Computed values

Task: estimate the r2SCAN result for interstitial N at the coincidence interface of B20 CoSi(001) with N-terminated TiN(111) (areal solute density 1/1.15 nm⁻², commensurate 6:15 surface cells, θ = 0°, ε(TiN) = 1.5%, -2.4%) (remark: not checked against measurements; an idealized interface, with no sites tried inside the TiN; may not be fully relaxed; the host has moments that may be an artifact; the interface was relaxed in a higher electronic state).
Answer: free-surface segregation energy from an interstitial site in bulk CoSi (negative if bound) (solute on the CoSi fracture surface) -3.16 eV

Q: What does r2SCAN+rVV10 give for interstitial O at the coincidence interface of B20 CoSi(001) with two sheets of graphene (one solute atom in 0.77 nm², cells matched 4:15 at the surfaces, in-plane twist 15°, graphene strains 0.8% and -3%) (remark: not checked against measurements; an idealized interface, with no sites tried inside the graphene; may not be fully relaxed; the host has moments that may be an artifact; the interface was relaxed in a higher electronic state)?
A: The free-surface segregation energy from an interstitial site in bulk CoSi (negative if bound) (solute on the graphene fracture surface) is 0.06 eV.

Task: estimate the r2SCAN result for interstitial C at the coincidence interface of B20 CoSi(001) with Ti(0001) (one solute atom per 1.15 nm², matched at 6:15 surface cells, rotated by 0°, Ti strained by 3.4% and -0.5%) (remark: not checked against measurements; an idealized interface, with no sites tried inside the Ti; the partner has distorted; the host has moments that may be an artifact; the interface was relaxed in a higher electronic state; a lower, rearranged form isn't counted; the conductor would break within itself first).
Answer: free-surface segregation energy from an interstitial site in bulk CoSi (negative if bound) (solute on the Ti fracture surface) -5.50 eV